{"formula": "SnHf2SiO8", "sg": "I-4m2", "case": "neutral hafnium vacancy (8-fold site), 24 atoms per supercell, pure elements as reference", "xc": "MACE-MPA-0 (machine-learned potential)", "formation enthalpy [eV]": 17.16}
{"formula": "MoW2N3", "sg": "P-62m", "case": "(10-10) facet, d_slab = 8.6 Å", "xc": "r²SCAN", "remark": "doubtful", "electronic DOS in a window of about ±0.2 eV centered on the Fermi energy [states/eV per atom]": 0.557}
{"formula": "CdMg3F8", "sg": "P2/m", "case": "neutral fluorine vacancy (site 4 of 4), 24-atom supercell", "xc": "HSE", "calculated maximum gap around the Fermi energy [eV]": 5.033, "calculated ε(lowest unoccupied) − ε(highest occupied) [eV]": 0.000}
{"formula": "GaBSb2", "sg": "R3m", "case": "neutral Sb-on-B antisite, 28-atom cell, from the pure elements", "xc": "DFT-LDA", "remark": "doubtful: it includes the strain energy of another functional's geometry", "formation enthalpy [eV]": -0.08}
{"formula": "Bi2LiNaO6", "sg": "R32", "xc": "GGA-PBEsol", "mean atomic volume [Å³/atom]": 12.7}
{"formula": "Mo3TiTe8", "sg": "Pm", "xc": "r2SCAN+rVV10", "calculated band gap [eV]": 0.00}
{"formula": "hcp Pd", "xc": "GGA-PBEsol", "electronic DOS in a window of about ±0.2 eV centered on the Fermi energy [states/eV per atom]": 2.430}
{"formula": "AlInNSb", "sg": "R3m", "xc": "GGA-PBE", "mean atomic volume [Å³/atom]": 22.3}
{"formula": "Sn3Ge8C", "sg": "Pm", "xc": "DFT-LDA", "length of lattice vector a [Å]": 7.038, "lattice parameter b [Å]": 3.945, "cell length c [Å]": 9.807}
{"formula": "ThTe2I2", "sg": "C2/m", "case": "two-dimensional structure, 2-layer-thick film", "xc": "HSE", "calculated band gap [eV]": 1.84}
{"formula": "Al4PAs3", "sg": "Pmm2", "case": "Pb substituting for Al (next to 4 As), 1 in 16", "xc": "PBE+D3(BJ)", "remark": "doubtful: the moment doesn't fit the electron count, so bands are partly filled on this k-mesh", "total spin magnetic moment of the cell [μ_B]": 0.850, "max. atomic spin moment m_s [μ_B]": 0.082}
{"formula": "PbCoNb", "sg": "F-43m", "xc": "MACE-MPA-0 (machine-learned potential)", "remark": "without LO-TO splitting", "top zone-centre optical mode [1/cm]": 230}